Simulation summary

ordered Ti5Al0.5Ga0.5 in C2/m, No. 12 by r2SCAN => ρ 4.767 g/cm3, nearest-neighbor distance averaged over all atoms 2.852 angstrom, lattice parameter a 8.106 angstrom, lattice parameter b 8.067 angstrom, c 6.457 angstrom, angle β between the conventional lattice vectors a and c 108.3 deg
KRbS in P42/mmc by evGW0@r²SCAN => calculated energy band gap 3.93 eV
rhombohedral Sb2Te3, shear strain of +3.6% between the [1-100] and [11-20] directions by rVV10 => min. optical phonon freq. at Γ (imag. as negative) 42.13 cm^-1
Pt3 Si2 in R-3m, No. 166, lattice fixed to that of Co3Si2 by PBEsol => DOS near E_F (about ±0.2 eV) 0.337 states/eV per atom
Bi3 In4 S4 Sb1 in P1, No. 1 by rVV10 => electron effective mass 0.10 m₀
Sc4Ga3Si5 in Cm by PBEsol => DOS near E_F (about ±0.4 eV) 0.473 states/eV per atom
Cs2PdH6 in Fm-3m by HSE06 => calculated direct band gap 4.382 eV
Al2 Bi1 O8 Sb1 in Cmmm, No. 65 by LDA => electron effective mass 0.22 m₀
Si-III, under biaxial strain of +1.5% in the (110) plane by PET-OMat-S (machine-learned potential) => energy difference ΔE with respect to the unstrained lattice 4.562 meV/atom, average in-plane stress (σ_xx + σ_yy)/2 (tensile > 0) 2.581 GPa
Al2 Pd1 Ru1 in Fm-3m, No. 225 by r2SCAN => DOS near E_F (about ±0.2 eV) 0.338 states/eV per atom, mean Fermi velocity ⟨v_F⟩ 5.003 10⁵ m/s, ħω_p (directional average) 4.925 eV, orientation-averaged ρλ product 14.38 10⁻¹⁶ Ω m²
MgCd2S2Se in I-4m2, on the lattice of MgZn2S2Se by HSE06 => calculated direct band gap 2.896 eV
As1 Be1 Cs2 P1 Rb2 in R3m, No. 160 by DD-r²SCANH => calculated direct band gap 2.356 eV
Al3 In1 P2 Sb2 in Cm, No. 8, shear strain of +1.5% between the [010] and [001] directions by DSH => calculated energy band gap 1.38 eV
ordered AlP0.75Sb0.25 in Amm2, No. 38, -1% [100] uniaxial strain by GFN1-xTB (tight binding) => energy difference ΔE with respect to the unstrained lattice 0.674 meV/atom, σ_uniaxial (tensile > 0) -0.986 GPa
Mn2 Zr1 in I4/mmm, No. 139, lattice fixed to that of VMn2 by PET-OMat-S (machine-learned potential) (remark: without LO-TO splitting) => ω_max(Γ) 349 cm^-1
Br4 Cs2 In1 Na1 in P2/m, No. 10 by LDA (remark: doubtful: it includes the strain energy of another functional's geometry) => formation enthalpy -1.60 eV per atom
Cu1 Hf1 Ru1 Si2 in I-4m2, No. 119, under biaxial strain of +2.25% in the (001) plane by TM => DOS near E_F (about ±0.2 eV) 0.641 states/eV per atom, energy difference ΔE with respect to the unstrained lattice 10.08 meV/atom, average in-plane stress (σ_xx + σ_yy)/2 (tensile > 0) 5.192 GPa
Hf2 N2 Nb1 in R-3m, No. 166 by HSE06 => volume 13.4 Å³/atom
Br2 O2 Sm1 Y1 in Imma, No. 74, ε_biax = +1% in the (001) plane, all other strains zero by MACE-MPA-0+D3(BJ) (machine-learned potential) => energy difference ΔE with respect to the unstrained lattice 2.168 meV/atom, average in-plane stress (σ_xx + σ_yy)/2 (tensile > 0) 1.633 GPa
Cu1 N1 O3 in R-3c, No. 167 by HSEsol => elastic modulus C13 44.35 GPa, elastic modulus C33 74.52 GPa, elastic modulus C44 9.56 GPa, ν_VRH 0.404, longitudinal wave speed c_L in a polycrystal 4.459 km s⁻¹, v_t (polycrystal) 1.787 km s⁻¹
Li1 Na1 Se4 Si1 Zn1 in Pc, No. 7 by PBEsol (remark: doubtful) => harmonic average of the effective mass of holes over crystal directions 1.371 m₀
Ge1 Ti1 in P2_1/m, No. 11 by LDA => DOS near E_F (about ±0.4 eV) 0.497 states/eV per atom
SnPS3 in R-3, -3% uniaxial strain along [11-20] by HSE06 (remark: doubtful: the cells may differ in a second way, such as a distortion that only some of them made, so their differences needn't come from the stated change) => calculated direct band gap 2.248 eV
ordered ScP0.5As0.5 in R-3m, No. 166 by PET-OMAD-S (machine-learned potential) (remark: without LO-TO splitting) => ω_max(Γ) 305 cm^-1